C6FI2N3O6 (space group C2), at 0.5 GPa; r2SCAN+D3(BJ); harmonic mean of the directional hole effective masses: 4.512 mₑ
Sr3Pb2O7 (space group I4/mmm); vdW-DF2 (remark: doubtful); harmonic mean of the directional hole effective masses: 0.964 mₑ
AuInGeSe$_2$S$_2$ (space group C2), under uniaxial strain of +1.6% in the [100] direction; DFT-HSE06 (remark: doubtful); harmonic mean of the directional hole effective masses: 1.261 mₑ
PbSnS$_2$ (space group Amm2); r2SCAN+rVV10; harmonic mean of the directional hole effective masses: 0.213 mₑ
Sr$_3$Ga$_2$O$_6$ (space group R$\bar{3}$c); DFT-PBEsol (remark: doubtful); harmonic mean of the directional hole effective masses: 3.467 mₑ
CsLi2Cl3 (space group P-4m2); DFT-r2SCAN (remark: doubtful); harmonic mean of the directional hole effective masses: 2.176 mₑ
CuPt-ordered GaP$_{0.5}$As$_{0.5}$, under an applied pressure of 1.5 GPa; PBEsol+SOC; harmonic mean of the directional hole effective masses: 0.145 mₑ
KSbN$_2$ (space group Fd$\bar{3}$m); DFT-PBEsol (remark: doubtful); harmonic mean of the directional hole effective masses: 1.596 mₑ
pyrite-type SiN$_2$, under biaxial strain of -1.2% in the (001) plane; SCAN+rVV10 (remark: doubtful); harmonic mean of the directional hole effective masses: 0.708 mₑ
chalcopyrite CdSiAs2 (space group I-42d), +2% uniaxial strain along [001], other dimensions held; DFT-PBEsol; harmonic mean of the directional hole effective masses: 0.092 mₑ; E$_{strain}$: 2.447 meV per atom; stress along the uniaxial loading direction (positive for tension): 1.725 GPa
ordered Sn$_{0.5}$Ge$_{0.5}$O$_2$ (space group Cmmm), (100) biaxial strain, ε$_∥$ = +2.4%, ε$_⊥$ = 0; TPSS; harmonic mean of the directional hole effective masses: 1.473 mₑ; E$_{strain}$: 14.45 meV per atom; mean in-plane stress (negative in compression): 11.44 GPa
Cs$_2$CaMn$_2$Te$_4$ (space group C2/m); DFT-r2SCAN (remark: doubtful); harmonic mean of the directional hole effective masses: 0.630 mₑ
Ag3LaGa2O6 (space group C2/m), +2% uniaxial strain along [100]; DFT-PBEsol; harmonic mean of the directional hole effective masses: 1.414 mₑ; E$_{strain}$: 2.356 meV per atom; stress along the uniaxial loading direction (positive for tension): 2.736 GPa
Li$_2$InBiCl$_6$ (space group R$\bar{3}$); mBJ; harmonic mean of the directional hole effective masses: 0.956 mₑ
Mg2HgZn2S5 (space group I-4m2); DFT-PBEsol; harmonic mean of the directional hole effective masses: 0.529 mₑ
wurtzite-stannite Cu2ZnGeS4 (space group Pmn21); DFT-PBEsol; harmonic mean of the directional hole effective masses: 0.342 mₑ
ordered Sr$_{0.25}$Ca$_{0.75}$O$_3$ (space group C2); mBJ; harmonic mean of the directional hole effective masses: 2.901 mₑ
ordered H$_3$In$_{0.5}$Ga$_{0.5}$NF$_3$ (space group Cm), under biaxial strain of +1% in the (001) plane; mBJ (remark: doubtful); harmonic mean of the directional hole effective masses: 5.657 mₑ
SnSSe (space group Ima2); PBEsol+D3 (remark: doubtful: it relaxed to a cell whose proportions differ from the given one's by over 8%); harmonic mean of the directional hole effective masses: 1.127 mₑ
UBi$_2$O$_6$ (space group P$\bar{3}$m1), (0001) biaxial strain, ε$_∥$ = +3%, ε$_⊥$ = 0; DFT-r2SCAN; harmonic mean of the directional hole effective masses: 2.214 mₑ; E$_{strain}$: 26.96 meV per atom; mean in-plane stress (negative in compression): 9.614 GPa
C$_{28}$H$_{22}$O$_2$S$_4$ (space group P2$_1$/c); DFT (LDA); harmonic mean of the directional hole effective masses: 1.649 mₑ
CdPb$_3$Zn$_4$Se$_8$ (space group P3m1); r2SCAN+rVV10 (remark: doubtful: the gap is so narrow that the bands may be inverted); harmonic mean of the directional hole effective masses: 0.452 mₑ
TiMnIrSn (space group F$\bar{4}$3m); MVS; harmonic mean of the directional hole effective masses: 0.315 mₑ
Cd$_5$OTe$_4$ (space group I$\bar{4}$m2); DFT-PBEsol; harmonic mean of the directional hole effective masses: 0.740 mₑ